Q: What does vdW-DF2 give for hexafluoroacetylacetone (enol) adsorbed on bare Pd(111) (coverage 0.95 per nm², intact)?
A: The shortest C-Pd bond length between adsorbate and surface is 2.36 angstrom.